First-principles data

compound	space group	case	functional	remark	result
D024 Pd3Zr	P63/mmc	dilute Ir solute	r2SCAN	it replaces Pd	solution energy at the solubility limit -0.09 eV; solute relaxation volume -0.7 Å³ per solute atom
wurtzite-stannite HgCu2SiSe4	-	(010)-oriented surface, terminated by 2 Se over 2 Cu, from the bulk band edges	HSE06	-	valence band maximum below the vacuum level 5.5 eV
Te (tellurium)	C2/m	(100)-oriented surface, terminated by a half layer of Te over Te and Te	r2SCAN+rVV10	-	half the trace of the surface stress tensor (tensile positive) 0.6 N/m
baddeleyite (zirconia)	-	gallium-for-zirconium substitution next to an yttrium-for-zirconium substitution	HSE06	shallow levels aren't counted	q_min (most negative stable charge) -2 e